Calculated properties

* Ba3GeO in Pnma: DFT-HSE06 V/N 31 A^3/atom
* HfNTa in P4/nmm, Nb replacing Ta (NbTa), substituted fraction x = 1/8: DFT-PBEsol DOS near E_F (about ±0.4 eV) 0.442 states/eV per atom
* Bi2FeMgO6 in R3, Sb replacing Bi (SbBi) (site 2 of 2), substituted fraction x = 1/8: r²SCAN+rVV10 (remark: doubtful: it includes the strain energy of another functional's geometry) substitution energy E_sub -1.3 eV
* Hf3ZrNi4Ga2Sb2 in C2: SevenNet-l3i5 (machine-learned potential) V/N 18 A^3/atom
* Al4CuMn3 in P4/mmm, neutral antisite Mn on the Cu sublattice (MnCu), cell size N_atoms = 32: DFT-r2SCAN DOS near E_F (about ±0.4 eV) 0.502 states/eV per atom, spin polarization P close to the Fermi level -29.94 %, net spin magnetic moment per cell 35.55 Bohr magnetons, maximum local spin moment 2.993 Bohr magnetons
* ZnInGaSe3Te in P1: DFT (LDA) calculated largest energy gap near the Fermi level 0.942 eV, calculated electronic gap between occupied and empty levels 0.942 eV
* PtY3(001) surface in Pnma, 6.4 Å thick film: r²SCAN+rVV10 specific surface energy 1.3 J/m^2
* GeTi, film, in (001) orientation,, ≈9-Å-thick layer: DFT-r2SCAN DOS near E_F (about ±0.2 eV) 0.415 states/eV per atom
* HfIn2Se3 in P2_1/m: rev-vdW-DF2 ρ_calc 6.508 g/cm³, average distance from each atom to its closest neighbor 2.776 angstrom, unit cell dimension a 8.150 angstrom, unit-cell parameter b 3.852 angstrom, unit cell dimension c 10.58 angstrom, cell angle beta (conventional cell) 97.82 degrees
* Sn2GeSiO8 in C2, Sb substituting for Sn, 1 in 4: DFT-PBEsol substitution energy E_sub 1.4 eV
* Nb2Ta in Cmmm: DFT-HSE06 calculated energy band gap 0.0 eV
* Al5As3BN3 in P3m1, C replacing N (CN) (site 1 of 3), substituted fraction x = 1/12: SevenNet-l3i5 (machine-learned potential) (remark: doubtful: it relaxed to a cell whose proportions differ from the given one's by over 8%) substitution energy E_sub 1.7 eV